Calculated properties

At the rev-vdW-DF2 level, the band of the Si-O stretch of OH bonded to Si (mixed with the motion of the slab's own bonds; bend of OH bonded to Si; one mode per cell) at the reacting site before the step O-HfCl3* + N2H4 → O-HfCl2(NHNH2)* + HCl (earlier: HfCl4 binds at O-H and loses Cl as HCl) on SiO2(101) (α-cristobalite, 4.9 single silanols/nm²) (1.6 nm² surface cell) shows a mean internuclear distance r of the bonds taking part in the stretch of 1.633 Å. According to rev-vdW-DF2, the band of the O-H stretch of OH bonded to Si (one mode per cell) at the reacting site after the step H2O(g) → OH* + H* (at the two atoms of one dimer (bare Si and bare Si)) on bare Si(001) slab with the (2×1) reconstruction (2.4 nm² surface cell) (remark: the product may have lower forms) has a mean internuclear distance r of the bonds taking part in the stretch of 0.973 Å.